Computed values

tetragonal Na2La2SbCl5 (I4/mmm, tetragonal), under 8 GPa; PBE+D3(BJ); volumetric strain -19.94 %
trigonal ordered MoSe0.5Te1.5 (P3m1, trigonal), +1% biaxial strain in (0001), no Poisson relaxation; hybrid DFT (HSE06); calculated band gap 0.94 eV